{"compound": "(100)-oriented monoclinic FeV2S4 surface", "space_group": "C2/m", "system": "half a layer of Fe termination above S", "method": "r2SCAN", "Fe magnetic moment (topmost sites, within atomic spheres) [Bohr magnetons]": 3.09, "V magnetic moment (topmost sites, within atomic spheres) [Bohr magnetons]": 1.68}
{"compound": "(110)-oriented tetragonal SrRh2F11 surface", "space_group": "I4/mcm", "system": "F (out of Rh2F4) termination above RhF4, from the bulk band edges", "method": "r2SCAN", "ionization potential [eV]": 7.45}
{"compound": "Cu4NiSi2S7", "space_group": "P1", "system": "(1-21) surface, ending in 5 S (out of 7 S) over Cu4NiSi2, from the bulk band edges", "method": "r2SCAN", "CBM depth below vacuum [eV]": 5.12}
{"compound": "(100)-oriented monoclinic Y2Ag3BiS6 surface", "space_group": "C2/m", "system": "YAgS2 termination above YAgS2, from the bulk band edges", "method": "HSE06", "ionization potential [eV]": 5.13}